First-principles data

* Cu₅IrY₆ (Cmmm): r2SCAN states at the Fermi level per eV per atom of its element (Y 4d) 0.77, states at the Fermi level per eV per atom of its element (Ir 5d) 0.29, states at the Fermi level per eV per atom of its element (Cu 3d) 0.12
* BiCoO₅Zn (P2₁/c): HSE06 calculated band gap 1.88 eV
* ordered Ge₀.₇₅Si₀.₂₅Te (Pmn2₁): r2SCAN+rVV10 electrons per atom (filled shells, Te 5p) 4.1, band centre from the valence band top (filled shells, Te 5p) -3.51 eV
* AgNi₃Sn₄Y₂ (P-4m2): r2SCAN mean Bader charge (Y) 1.71 e, mean Bader charge (Ni) -0.67 e, mean Bader charge (Ag) -0.56 e, mean Bader charge (Sn) -0.21 e